Simulation summary

- Ag8Cd (I4/mmm): PBEsol near-Fermi-level density of states (DOS, window half-width ≈ 0.2 eV) 0.277 states/eV per atom
- MoCo$_{5}$ (#65): r2SCAN near-Fermi-level density of states (DOS, window half-width ≈ 0.2 eV) 0.925 states/eV per atom, spin polarization near the Fermi level -32.91 %, maximum site-projected spin moment 1.724 μ_B
- NiPt$_{3}$Te$_{4}$ (#69), biaxially strained by +2% in the (001) plane: OFR2 near-Fermi-level density of states (DOS, window half-width ≈ 0.2 eV) 0.152 states/eV per atom
- Fe3Al (Fm-3m), -0.75% uniaxial strain along [110]: MS-B86bl (remark: doubtful: the cells may differ in a second way, such as a distortion that only some of them made, so their differences needn't come from the stated change) near-Fermi-level density of states (DOS, window half-width ≈ 0.2 eV) 0.582 states/eV per atom, Fermi velocity averaged over the Fermi surface 3.707 10⁵ m/s, spin polarization near the Fermi level -25.67 %, maximum site-projected spin moment 2.458 μ_B, E(ε) − E(0) -18.02 meV/atom, uniaxial normal stress (compression negative) 4.743 GPa [experiment: unstrained Fe3Al (Fm-3m): ordered moment = 1.46 μB (for Fe, Fe II site, average)]
- hcp Ru, +0.75% [11$\bar{2}$0] uniaxial strain: OFR2 near-Fermi-level density of states (DOS, window half-width ≈ 0.2 eV) 0.806 states/eV per atom, Fermi velocity averaged over the Fermi surface 6.478 10⁵ m/s, E(ε) − E(0) 1.101 meV/atom, uniaxial normal stress (compression negative) 3.854 GPa
- PdNiInSn (#99): r2SCAN near-Fermi-level density of states (DOS, window half-width ≈ 0.2 eV) 0.362 states/eV per atom, Fermi velocity averaged over the Fermi surface 6.892 10⁵ m/s
- Mo$_{3}$Co$_{2}$NiSi$_{3}$ (#156), +2% [1$\bar{1}$00] uniaxial strain: mBEEF near-Fermi-level density of states (DOS, window half-width ≈ 0.2 eV) 0.534 states/eV per atom
- Sc$_{4}$SbTeSeS (#10): r2SCAN near-Fermi-level density of states (DOS, window half-width ≈ 0.2 eV) 0.488 states/eV per atom
- RhMn$_{3}$Ag$_{2}$ (#38): r²SCAN+rVV10 (remark: not the ground state) near-Fermi-level density of states (DOS, window half-width ≈ 0.2 eV) 0.519 states/eV per atom, spin polarization near the Fermi level -27.10 %, maximum site-projected spin moment 4.187 μ_B
- NbRuCo$_{4}$ (#216), +1.5% biaxial strain in (111), no Poisson relaxation: rSCAN near-Fermi-level density of states (DOS, window half-width ≈ 0.2 eV) 0.803 states/eV per atom, spin polarization near the Fermi level -34.20 %, maximum site-projected spin moment 1.872 μ_B
- Li2NbO3 (Immm): OFR2 near-Fermi-level density of states (DOS, window half-width ≈ 0.2 eV) 0.228 states/eV per atom
- Y5OSe4 (I4/m): LDA near-Fermi-level density of states (DOS, window half-width ≈ 0.2 eV) 0.549 states/eV per atom
- Pb$_{3}$Ge$_{7}$ (#119): r²SCAN+rVV10 near-Fermi-level density of states (DOS, window half-width ≈ 0.2 eV) 0.397 states/eV per atom
- TaW2S4Se2 (P3m1), +2.25% biaxial strain in the (0001) plane: HSE03 near-Fermi-level density of states (DOS, window half-width ≈ 0.2 eV) 0.207 states/eV per atom
- ZrTe$_{2}$ (#166): r²SCAN+D3(BJ) near-Fermi-level density of states (DOS, window half-width ≈ 0.2 eV) 0.220 states/eV per atom
- NbCu$_{2}$Al (#123): r2SCAN (remark: doubtful) near-Fermi-level density of states (DOS, window half-width ≈ 0.2 eV) 0.510 states/eV per atom, Fermi velocity averaged over the Fermi surface 5.727 10⁵ m/s
- MnNiGa2 (P4/mmm): PBEsol near-Fermi-level density of states (DOS, window half-width ≈ 0.2 eV) 0.433 states/eV per atom, Fermi velocity averaged over the Fermi surface 4.135 10⁵ m/s, spin polarization near the Fermi level -26.73 %, Voigt–Reuss–Hill shear modulus 71.68 GPa, VRH-averaged elastic modulus E 187.7 GPa, c$_{11}$ 274.2 GPa
- MgPt$_{5}$Al$_{4}$ (#123): LDA near-Fermi-level density of states (DOS, window half-width ≈ 0.2 eV) 0.373 states/eV per atom
- BiIrTi6 (Pm-3), under 1.5 GPa: HSE06 near-Fermi-level density of states (DOS, window half-width ≈ 0.2 eV) 0.459 states/eV per atom
- Ti$_{6}$RuTeSe (#174): PBEsol near-Fermi-level density of states (DOS, window half-width ≈ 0.2 eV) 1.036 states/eV per atom
- RuZrNbN$_{2}$ (#160): LDA near-Fermi-level density of states (DOS, window half-width ≈ 0.2 eV) 0.568 states/eV per atom
- LaTiFe$_{2}$Ge$_{2}$ (#164): HSE06 near-Fermi-level density of states (DOS, window half-width ≈ 0.2 eV) 0.344 states/eV per atom
- ZnPd$_{2}$In (#123): r2SCAN near-Fermi-level density of states (DOS, window half-width ≈ 0.2 eV) 0.390 states/eV per atom, Fermi velocity averaged over the Fermi surface 7.570 10⁵ m/s, Voigt–Reuss–Hill shear modulus 33.97 GPa, VRH-averaged elastic modulus E 94.52 GPa, ΔE (vs. Fm$\bar{3}$m phase) -1.42 meV/atom, Poisson's ratio ν$_{H}$ in the Hill approximation 0.391
- Sc$_{2}$SiSe (#166), -1.5% [11$\bar{2}$0] uniaxial strain: r2SCAN near-Fermi-level density of states (DOS, window half-width ≈ 0.2 eV) 0.195 states/eV per atom, Fermi velocity averaged over the Fermi surface 5.393 10⁵ m/s, E(ε) − E(0) 1.536 meV/atom, uniaxial normal stress (compression negative) -1.495 GPa